Within PBEsol, tetragonal AgMn2 [I4/mmm] (remark: not the ground state) is found to have a density of states within about 0.2 eV of the Fermi level of 0.843 states/eV per atom, a mean Fermi velocity of 2.937 10⁵ m/s, a spin polarisation near the Fermi level of 35.19 % and a largest spin moment on one atom of 3.157 μB. tetragonal CoNbZrSi2 [I-4m2] was studied in HSE06, where its magnetic moment equals 0.46 μB per atom. HfNi6Ge6 [P6/mmm] (-0.75% biaxial strain in the (0001) plane) was studied in GAM, where its volume equals 13.0 Å³ per atom. Within PET-OMat-S (machine-learned potential), tetragonal Al3Ni2Nb [P4/mmm] is found to have an elastic constant C44 of 114.4 GPa, a Poisson's ratio (Hill average) of 0.276, a longitudinal speed of sound in a polycrystal of 6.675 km/s, a transverse speed of sound in a polycrystal of 3.710 km/s and an elastic Debye temperature of 515.5 K. Within MS2, rhombohedral perovskite AlBiO3 (uniaxial strain ε = +1.2% along [11-20]) is found to have an electron effective mass of 0.36 electron masses. Within PBEsol, tetragonal Zr2GeAs3 [P-4m2] is found to have a density of states within about 0.2 eV of the Fermi level of 0.324 states/eV per atom, a shear modulus (Hill average) of 53.89 GPa, a Young's modulus (Hill average) of 140.7 GPa, an elastic constant C11 of 201.8 GPa, an elastic constant C12 of 91.44 GPa and an elastic constant C13 of 65.69 GPa. tetragonal RhYC [P42/mmc] (in the YCoC lattice) was studied in PBEsol, where its density of states within about 0.2 eV of the Fermi level equals 0.473 states/eV per atom, its shear modulus (Hill average) equals 67.49 GPa, its Young's modulus (Hill average) equals 183.3 GPa, its elastic constant C11 equals 649.3 GPa, its elastic constant C12 equals 120.6 GPa and its elastic constant C13 equals 147.5 GPa. Within M05-2X, WSeBr2I2 [P1] is found to have a computed smallest direct gap of 3.962 eV. triclinic rubrene (C42H28) [P-1] was studied in r2SCAN+D3(BJ) (remark: doubtful: the cell isn't fully relaxed), where its formation energy equals -0.01 eV per atom. Within HSE06, tetragonal Sn2Ru [I4/mcm] is found to have an elastic constant C33 of 237.2 GPa, an elastic constant C44 of 73.03 GPa, a Poisson's ratio (Hill average) of 0.275, a longitudinal speed of sound in a polycrystal of 4.978 km/s, a transverse speed of sound in a polycrystal of 2.772 km/s and an elastic Debye temperature of 342.9 K. rhombohedral Ge5Si8C [R3m] (-3% biaxial strain parallel to (0001), zero out-of-plane strain) was studied in r²SCAN, where its mean distance to the nearest neighbour equals 2.252 Å, its shortest distance from Si to its first shell of neighbours equals 2.199 Å and its longest distance from Si to its first shell of neighbours equals 2.367 Å. Within r2SCAN+D3(BJ), tetragonal FeBr4 [I-42m] is found to have a volume of 30.2 Å³ per atom.